Calculated properties

formula & symmetry & case & theory & remark & result \\
\hline
trigonal scandium sesquitelluride (Sc$_{2}$Te$_{3}$) & P-31c & CB electrons & HSE06+SOC & - & thermopower S with 1e+18 carriers/cm³ at 600 K -245 μV/K; thermopower S with 1e+19 carriers/cm³ at 600 K -499 μV/K; thermopower S with 1e+20 carriers/cm³ at 600 K -309 μV/K; thermopower S with 1e+21 carriers/cm³ at 600 K -111 μV/K \\
tetragonal In$_{2}$Te$_{2}$S & I4$_{1}$md & CB electrons & r2SCAN+SOC & - & thermopower S with 1e+18 carriers/cm³ at 600 K -627 μV/K; thermopower S with 1e+19 carriers/cm³ at 600 K -432 μV/K; thermopower S with 1e+20 carriers/cm³ at 600 K -252 μV/K; thermopower S with 1e+21 carriers/cm³ at 600 K -95 μV/K \\
beta-LiAl & Fd-3m & holes & HSE06+SOC & - & thermopower S with 1e+18 carriers/cm³ at 600 K -19 μV/K; thermopower S with 1e+19 carriers/cm³ at 600 K -19 μV/K; thermopower S with 1e+20 carriers/cm³ at 600 K -14 μV/K; thermopower S with 1e+21 carriers/cm³ at 600 K 31 μV/K \\
orthorhombic TcP$_{3}$ & Pnma & CB electrons & HSE06+SOC & - & thermopower S with 1e+18 carriers/cm³ at 600 K -641 μV/K; thermopower S with 1e+19 carriers/cm³ at 600 K -445 μV/K; thermopower S with 1e+20 carriers/cm³ at 600 K -263 μV/K; thermopower S with 1e+21 carriers/cm³ at 600 K -132 μV/K \\
monoclinic potassium fluoroselenite (KSeO$_{2}$F) & P2$_{1}$/m & holes & HSE06+SOC & - & thermopower S with 1e+18 carriers/cm³ at 600 K 773 μV/K; thermopower S with 1e+19 carriers/cm³ at 600 K 574 μV/K; thermopower S with 1e+20 carriers/cm³ at 600 K 376 μV/K; thermopower S with 1e+21 carriers/cm³ at 600 K 184 μV/K \\
monoclinic Sb$_{3}$O$_{4}$Cl & P2/c & CB electrons & HSE06+SOC & - & thermopower S with 1e+18 carriers/cm³ at 600 K -684 μV/K; thermopower S with 1e+19 carriers/cm³ at 600 K -486 μV/K; thermopower S with 1e+20 carriers/cm³ at 600 K -292 μV/K; thermopower S with 1e+21 carriers/cm³ at 600 K -132 μV/K \\
Dion–Jacobson layered perovskite CsLaNb$_{2}$O$_{7}$ & - & holes & r2SCAN+SOC & - & thermopower S with 1e+18 carriers/cm³ at 600 K 776 μV/K; thermopower S with 1e+19 carriers/cm³ at 600 K 578 μV/K; thermopower S with 1e+20 carriers/cm³ at 600 K 380 μV/K; thermopower S with 1e+21 carriers/cm³ at 600 K 190 μV/K \\
monoclinic MgZn$_{2}$Se$_{3}$ & Cc & holes & HSE06+SOC & - & thermopower S with 1e+18 carriers/cm³ at 600 K 628 μV/K; thermopower S with 1e+19 carriers/cm³ at 600 K 431 μV/K; thermopower S with 1e+20 carriers/cm³ at 600 K 241 μV/K; thermopower S with 1e+21 carriers/cm³ at 600 K 98 μV/K \\
SrGeO3 & C2/c & electrons & HSE06+SOC & - & thermopower S with 1e+18 carriers/cm³ at 600 K -472 μV/K; thermopower S with 1e+19 carriers/cm³ at 600 K -277 μV/K; thermopower S with 1e+20 carriers/cm³ at 600 K -109 μV/K \\
orthorhombic Sr$_{2}$Bi$_{2}$O$_{5}$ & Pnma & CB electrons & HSE06+SOC & - & thermopower S with 1e+18 carriers/cm³ at 600 K -674 μV/K; thermopower S with 1e+19 carriers/cm³ at 600 K -476 μV/K; thermopower S with 1e+20 carriers/cm³ at 600 K -280 μV/K; thermopower S with 1e+21 carriers/cm³ at 600 K -99 μV/K \\
UO2(OH)2 & Cmce & holes & HSE06+SOC & - & thermopower S with 1e+18 carriers/cm³ at 600 K 678 μV/K; thermopower S with 1e+19 carriers/cm³ at 600 K 480 μV/K; thermopower S with 1e+20 carriers/cm³ at 600 K 288 μV/K; thermopower S with 1e+21 carriers/cm³ at 600 K 134 μV/K \\
CaMoO4 & I41/amd & electrons & r2SCAN+SOC & - & thermopower S with 1e+18 carriers/cm³ at 600 K -611 μV/K; thermopower S with 1e+19 carriers/cm³ at 600 K -414 μV/K; thermopower S with 1e+20 carriers/cm³ at 600 K -222 μV/K; thermopower S with 1e+21 carriers/cm³ at 600 K -74 μV/K \\
Sr₂ScAlS₅ & Cmc2₁, #36 & free holes & HSE06+SOC & - & thermopower S with 1e+18 carriers/cm³ at 600 K 679 μV/K; thermopower S with 1e+19 carriers/cm³ at 600 K 481 μV/K; thermopower S with 1e+20 carriers/cm³ at 600 K 290 μV/K; thermopower S with 1e+21 carriers/cm³ at 600 K 130 μV/K \\
rock-salt yttrium monoarsenide & - & CB electrons & r2SCAN+SOC & The undoped crystal's own electrons and holes change the coefficient by 10 μV/K or more up to 10²⁰ per cm³ at 300 K, up to 10²⁰ at 600 K and up to 10²¹ at 900 K, and the second set's often at heavier doping and lower temperature too. Those values hang on the overlap, and on giving electrons and holes the same relaxation time. r2SCAN can close a real gap. HSE06 gives these bands no gap & thermopower S with 1e+18 carriers/cm³ at 600 K -18 μV/K; thermopower S with 1e+19 carriers/cm³ at 600 K -18 μV/K; thermopower S with 1e+20 carriers/cm³ at 600 K -21 μV/K; thermopower S with 1e+21 carriers/cm³ at 600 K -30 μV/K \\
monoclinic Sb$_{2}$AsS$_{2}$ & C2/m & holes & r2SCAN+SOC & The undoped crystal's own electrons and holes change the coefficient by 10 μV/K or more up to 10¹⁸ per cm³ at 600 K and up to 10¹⁹ at 900 K, and the second set's often at heavier doping and lower temperature too. Those values, of which some even have their sign reversed, hang on the gap, and on giving electrons and holes the same relaxation time. r2SCAN usually makes a gap too narrow. HSE06 gives these bands a gap of 0.59 eV & thermopower S with 1e+18 carriers/cm³ at 600 K 126 μV/K; thermopower S with 1e+19 carriers/cm³ at 600 K 264 μV/K; thermopower S with 1e+20 carriers/cm³ at 600 K 113 μV/K \\
rhombohedral Y$_{3}$ScO$_{6}$ & R-3 & holes & r2SCAN+SOC & The holes are so heavy that they may hop rather than move in bands, which the calculation assumes & thermopower S with 1e+18 carriers/cm³ at 600 K 846 μV/K; thermopower S with 1e+19 carriers/cm³ at 600 K 647 μV/K; thermopower S with 1e+20 carriers/cm³ at 600 K 449 μV/K; thermopower S with 1e+21 carriers/cm³ at 600 K 252 μV/K \\
tetragonal Ruddlesden-Popper Sr3Hf2O7 & I4/mmm & electrons & HSE06+SOC & - & thermopower S with 1e+18 carriers/cm³ at 600 K -541 μV/K; thermopower S with 1e+19 carriers/cm³ at 600 K -343 μV/K; thermopower S with 1e+20 carriers/cm³ at 600 K -150 μV/K; thermopower S with 1e+21 carriers/cm³ at 600 K -62 μV/K \\
Dion–Jacobson layered perovskite rubidium calcium niobate & - & CB electrons & HSE06+SOC & - & thermopower S with 1e+18 carriers/cm³ at 600 K -501 μV/K; thermopower S with 1e+19 carriers/cm³ at 600 K -304 μV/K; thermopower S with 1e+20 carriers/cm³ at 600 K -128 μV/K; thermopower S with 1e+21 carriers/cm³ at 600 K -41 μV/K \\
MgIn2Se4 & R-3m & electrons & HSE06+SOC & - & thermopower S with 1e+18 carriers/cm³ at 600 K -338 μV/K; thermopower S with 1e+19 carriers/cm³ at 600 K -157 μV/K; thermopower S with 1e+20 carriers/cm³ at 600 K -48 μV/K \\
monoclinic La$_{2}$P$_{3}$N$_{7}$ & C2/c & CB electrons & r2SCAN+SOC & - & thermopower S with 1e+18 carriers/cm³ at 600 K -724 μV/K; thermopower S with 1e+19 carriers/cm³ at 600 K -526 μV/K; thermopower S with 1e+20 carriers/cm³ at 600 K -331 μV/K; thermopower S with 1e+21 carriers/cm³ at 600 K -156 μV/K \\
monoclinic AgAuP$_{3}$ & C2/m & CB electrons & r2SCAN+SOC & The undoped crystal's own electrons and holes change the coefficient by 10 μV/K or more up to 10¹⁸ per cm³ at 300 K, up to 10¹⁹ at 600 K and up to 10¹⁹ at 900 K, and the second set's often at heavier doping and lower temperature too. Those values hang on the gap, and on giving electrons and holes the same relaxation time. r2SCAN usually makes a gap too narrow. HSE06 gives these bands a gap of 0.56 eV & thermopower S with 1e+18 carriers/cm³ at 600 K -126 μV/K; thermopower S with 1e+19 carriers/cm³ at 600 K -215 μV/K; thermopower S with 1e+20 carriers/cm³ at 600 K -98 μV/K \\
SrLa2O4 & Cmcm & holes & r2SCAN+SOC & - & thermopower S with 1e+18 carriers/cm³ at 600 K 795 μV/K; thermopower S with 1e+19 carriers/cm³ at 600 K 597 μV/K; thermopower S with 1e+20 carriers/cm³ at 600 K 398 μV/K; thermopower S with 1e+21 carriers/cm³ at 600 K 200 μV/K \\
monoclinic YTa$_{3}$O$_{9}$ & P2$_{1}$/m & CB electrons & r2SCAN+SOC & - & thermopower S with 1e+18 carriers/cm³ at 600 K -682 μV/K; thermopower S with 1e+19 carriers/cm³ at 600 K -484 μV/K; thermopower S with 1e+20 carriers/cm³ at 600 K -290 μV/K; thermopower S with 1e+21 carriers/cm³ at 600 K -118 μV/K \\
Zr₂Ni₂AlBi & I4̄2d, #122 & free holes & HSE06+SOC & - & thermopower S with 1e+18 carriers/cm³ at 600 K 463 μV/K; thermopower S with 1e+19 carriers/cm³ at 600 K 558 μV/K; thermopower S with 1e+20 carriers/cm³ at 600 K 365 μV/K; thermopower S with 1e+21 carriers/cm³ at 600 K 179 μV/K \\